Computed values

## a-Mo-Hf (22 at.% Hf, balance Mo)
r2SCAN meta-GGA results
remark: a learned potential made the glass
density (d): 10.940 g cm⁻³
average coordination number: 12.847
average bond length: 2.946 Å
formation energy E_f: 0.221 eV/atom

## melt-quenched amorphous (Al0.72La0.28)2O3
r2SCAN+rVV10 results
remark: a learned potential made the glass
mass per unit volume: 4.29 g cm⁻³

## amorphous Zn67Ga26In7 oxide
r2SCAN+rVV10 results
remark: a learned potential made the glass
mass per unit volume: 5.47 g cm⁻³

## melt-quenched amorphous Al-Ti-O (cation ratio Al:Ti = 54:46)
r2SCAN+rVV10 results
remark: a learned potential made the glass
mass per unit volume: 3.55 g cm⁻³

## melt-quenched amorphous Hf-Nb-O (cation ratio Hf:Nb = 57:43)
r2SCAN+rVV10 results
remark: a learned potential made the glass
density (d): 7.068 g cm⁻³
tensile modulus: 117.798 GPa
average cation coordination: 6.116
average bond length: 2.059 Å
formation energy E_f: -3.314 eV/atom

## amorphous Si84Ba16 oxide
r2SCAN+rVV10 results
remark: a learned potential made the glass
density (d): 2.898 g cm⁻³
tensile modulus: 56.055 GPa
average cation coordination: 4.509
average bond length: 1.942 Å
formation energy E_f: -3.041 eV/atom

## melt-quenched amorphous Se-Sn (5 at.% Sn, balance Se)
r2SCAN+rVV10 results
remark: a learned potential made the glass
mass per unit volume: 4.28 g cm⁻³

## amorphous Ge38S33Se29
r2SCAN+rVV10 results
remark: a learned potential made the glass
density (d): 3.696 g cm⁻³
tensile modulus: 21.628 GPa
average coordination number: 2.733
average bond length: 2.319 Å
formation energy E_f: -0.224 eV/atom